Simulation summary

Compound	Space group	Method	Result
Sr2Pt4In3Ge	P-4m2, No. 115	DFT (r2SCAN)	interband contribution to ε2 at 0.5 eV 91; interband contribution to ε2 at 0.75 eV 46; interband contribution to ε2 at 1 eV 37; interband contribution to ε2 at 1.25 eV 30; interband contribution to ε2 at 1.5 eV 20; interband contribution to ε2 at 2 eV 14
Nb5B2P	I4/mcm, No. 140	DFT (r2SCAN)	4d orbital population per Nb atom (occupied states) 4.2; occupied Nb 4d band centre relative to EF -2.68 eV; 2p orbital population per B atom (occupied states) 2.5; occupied B 2p band centre relative to EF -3.48 eV; 3p orbital population per P atom (occupied states) 3.5; occupied P 3p band centre relative to EF -4.97 eV
Sc3CoP2	Pnma, No. 62	DFT (r2SCAN)	volume per atom 16.7 Å^3/atom
NaInSn2Br8	P2/m, No. 10	r2SCAN+rVV10	splitting of the top two valence bands 0.30 eV
Cr3Pt12In	P4/mmm	DFT (r2SCAN)	D(EF) 1.10 per eV per atom
BaMg2(PO4)2	R-3	r2SCAN shifted to the HSE06 gap	direct absorption onset at α = 1 μm⁻¹ 8.54 eV; calculated absorption onset relative to the band gap 1.07 eV; direct absorption onset at α = 10 μm⁻¹ 8.74 eV; direct contribution to the absorption coefficient at 589 nm 0.00 per μm; limiting efficiency of a 0.5-micrometre-thick solar cell based on the direct absorption spectrum 0.0 %
Rb2UTe4	I4/mmm, No. 139	r2SCAN+rVV10	dNN(U–Te) 2.87 Å; dNN(Rb–Te) 3.63 Å
Sc2Ru5B2Sb	P4/mbm, No. 127	DFT (r2SCAN)	interband contribution to ε2 at 3 eV 19; interband contribution to ε2 at 5 eV 12
Cd2PAt	I-42d, No. 122	r2SCAN+rVV10 shifted to the HSE06 gap	calculated absorption onset relative to the band gap 0.04 eV; direct absorption onset at α = 10 μm⁻¹ 2.84 eV; direct contribution to the absorption coefficient at 589 nm 4.9 per μm; limiting efficiency of a 0.5-micrometre-thick solar cell based on the direct absorption spectrum 29.5 %
barium tetrahydroaluminate	R-3m, No. 166	r2SCAN shifted to the HSE06 gap	ordinary index no at 589 nm (E ⊥ c) 1.84; index of refraction along c at a wavelength of 589 nm 1.85
VWMo14	Cmmm	DFT (r2SCAN)	dNN(V–Mo) 2.70 Å; first-neighbor distance r(Mo–Mo) 2.71 Å; dNN(W–Mo) 2.72 Å
ScRh4CuGa2	P4/mmm, No. 123	DFT (r2SCAN)	4s orbital population per Ga atom (occupied states) 1.2; occupied Ga 4s band centre relative to EF -7.08 eV; 4p orbital population per Ga atom (occupied states) 2.2; occupied Ga 4p band centre relative to EF -3.57 eV